At the SOGGA level, delafossite CuInO2 [R-3m] (strained +2.4% in shear between [0001] and [1-100]) shows a lowest zone-center optical phonon frequency (negative if imaginary) of 123.7 cm⁻¹. According to MACE-MPA-0+D3(BJ) (machine-learned potential), ordered Cd0.75Zn0.25S0.75Te0.25 [Pm] (biaxially strained by +1% in the (010) plane) has a lowest zone-center optical phonon frequency (negative if imaginary) of 37.95 cm⁻¹. At the Stillinger-Weber (force field) level, Cd2Zn3S2Se3 [R3m] shows a lowest zone-center optical phonon frequency (negative if imaginary) of 46.78 cm⁻¹. At the PET-OMat-S (machine-learned potential) level, Y3ScPt4 [P4/mmm] shows a lowest zone-center optical phonon frequency (negative if imaginary) of 39.75 cm⁻¹. At the DFT (r2SCAN) level, Ba6S5Te [C2/m] (+6.75% shear strain between [001] and [010]) shows a lowest zone-center optical phonon frequency (negative if imaginary) of 57.92 cm⁻¹, a direction-averaged optical dielectric constant of 4.588 and an orientationally averaged refractive index in the long-wavelength limit of 2.142. According to PET-OMat-S (machine-learned potential), Ag2CdTiTe4 [I-42m] has a lowest zone-center optical phonon frequency (negative if imaginary) of 31.65 cm⁻¹. According to DFT (r2SCAN), Tl3NbO4 [Imm2] has a lowest zone-center optical phonon frequency (negative if imaginary) of 20.14 cm⁻¹, a direction-averaged optical dielectric constant of 4.748 and an orientationally averaged refractive index in the long-wavelength limit of 2.179. At the DFT (r2SCAN) level, intermetallic MnCuGa [P63/mmc] (biaxially strained by +2.4% in the (11-20) plane) shows a lowest zone-center optical phonon frequency (negative if imaginary) of 74.18 cm⁻¹. According to r²SCAN+D3(BJ), Pd5SnSe2 [I4/mmm] (+3% biaxial strain in the (001) plane, other dimensions held) has a lowest zone-center optical phonon frequency (negative if imaginary) of 66.15 cm⁻¹. According to hybrid DFT (HSE06), Nb5W [Cmmm] has a lowest zone-center optical phonon frequency (negative if imaginary) of 113.6 cm⁻¹. According to hybrid DFT (HSE06), ordered Hf0.75Ti0.25RhP [P-43m] has a lowest zone-center optical phonon frequency (negative if imaginary) of 113.5 cm⁻¹. At the DFT-PBEsol level, ordered Mg0.25Zn0.75Se0.5Te0.5 [Pm] shows a lowest zone-center optical phonon frequency (negative if imaginary) of 41.69 cm⁻¹. At the DFT-PBEsol level, CdAs2 [I4122] shows a lowest zone-center optical phonon frequency (negative if imaginary) of 49.84 cm⁻¹. According to DFT (r2SCAN), ordered Sn0.125Ge0.125Si0.75 [Pmm2] (external pressure of 3 GPa) has a lowest zone-center optical phonon frequency (negative if imaginary) of 74.52 cm⁻¹. At the DFT-PBEsol level, the tantalum niobium nitride TaNbN [P31m] shows a lowest zone-center optical phonon frequency (negative if imaginary) of 128.3 cm⁻¹, a phonon-induced electrical resistivity parallel to the basal plane at 300 K of 35.64 uOhm cm, a phonon contribution to the c-axis resistivity at 300 K of 21.56 uOhm cm, an e-ph coupling constant of 0.404 and an electronic mean free path at T = 300 K of 5.585 nm. At the AM05 level, rutile GeO2 shows a lowest zone-center optical phonon frequency (negative if imaginary) of 147.6 cm⁻¹.